{"compound": "Ta3LaO9", "space_group": "#12", "method": "rev-vdW-DF2", "remark": "doubtful", "harmonic average of the effective mass of holes over crystal directions [m₀]": 1.586}
{"compound": "Ti2V2CN", "space_group": "C2/m", "method": "DFT (r2SCAN)", "shortest N–X distance (X in the first shell) [Å]": 1.993, "longest N–X distance (X = first-shell neighbor) [Å]": 2.069}
{"compound": "ordered Ge0.375Si0.625", "space_group": "#156", "system": "[1-100]–[11-20] shear strain: +3.6%", "method": "GFN1-xTB (tight binding)", "energy difference ΔE with respect to the unstrained lattice [meV per atom]": 4.006, "τ_shear [GPa]": 1.510}
{"compound": "Al2NP", "space_group": "#156", "system": "external pressure of 20 GPa", "method": "PET-OMAD-S+D3(BJ) (machine-learned potential)", "volume [A^3/atom]": 12.8}